DFT results

HSE06 run on alpha-PbF2 (Pnma), carriers: both finished: electron mass in HSE06, in the lightest direction = 1.01 mₑ, electron mass in HSE06, in the heaviest direction = 1.04 mₑ, density-of-states mass of the electrons in HSE06 = 0.99 mₑ, assured density-of-states mass of the electrons in HSE06 = 0.98 mₑ, complexity factor of the electrons in HSE06 = 0.9, assured complexity factor of the electrons in HSE06 = 0.9
HSE06 run on SiC (Pbca), carriers: both finished: electron mass in HSE06, in the lightest direction = 0.34 mₑ, electron mass in HSE06, in the heaviest direction = 0.63 mₑ, assured density-of-states mass of the electrons in HSE06 = 0.67 mₑ, complexity factor of the electrons in HSE06 = 2.1, assured complexity factor of the electrons in HSE06 = 2.1, least vertical distance from the electrons' band to the next, near its edge, in HSE06 = 0.16 eV
HSE06 run on Ca9Zr5Sn4N18 (C2/m, No. 12), carriers: electrons finished: electron mass in HSE06, in the lightest direction = 0.30 mₑ, electron mass in HSE06, in the heaviest direction = 0.55 mₑ, assured density-of-states mass of the electrons in HSE06 = 0.89 mₑ, complexity factor of the electrons in HSE06 = 4.1, assured complexity factor of the electrons in HSE06 = 2.7, least vertical distance from the electrons' band to the next, near its edge, in HSE06 = 0.04 eV
HSE06 run on Ge2TeI2 (R-3m, No. 166), carriers: both finished: electron mass in HSE06, in the lightest direction = 0.26 mₑ, electron mass in HSE06, in the heaviest direction = 13.93 mₑ, density-of-states mass of the electrons in HSE06 = 0.62 mₑ, assured density-of-states mass of the electrons in HSE06 = 0.62 mₑ, complexity factor of the electrons in HSE06 = 2, assured complexity factor of the electrons in HSE06 = 2